ZrPI (P3m1) by PBE+D3(BJ) → electron effective mass 0.69 m_e
SnSb2Se2Te2 (R3m) by r²SCAN+rVV10 → volume per atom 30 Å^3/atom
zinc-blende ZnTe, (110) surface, t_film = 19.7 Å by bond-order (force field) → γ_surf 0.7 J m-2; vs measured: surface energy 0.56 J/m² ((110) face, fracture energy, fracture experiments)
α-B, (0001) surface, t_film = 4.2 Å by PET-OMAD-S (machine-learned potential) → γ_surf 3.4 J m-2
Si2CGe (R3m), neutral Ge-on-Si antisite defect (Ge_{Si}) (4-fold site), +0.5% biaxial strain in the (0001) plane of the ordered structure, 28-atom supercell by GFN1-xTB (tight binding) → D(E) averaged from about 0.4 eV below to about 0.4 eV above E_F 0.179 states/eV per atom
LiSc2Pt (Fm-3m) by r²SCAN+rVV10 (remark: doubtful: it includes the strain energy of another functional's geometry) → formation energy per atom -0.8 eV atom⁻¹
WS2 (P63/mmc), 2D sheet, N = 2 layers by GLLB-SC → harmonic average of the effective mass of holes over crystal directions 0.880 m_e
HfSn2, thin (0001)-oriented layer, slab thickness of about 13 Å by WC → D(E) averaged from about 0.2 eV below to about 0.2 eV above E_F 0.620 states/eV per atom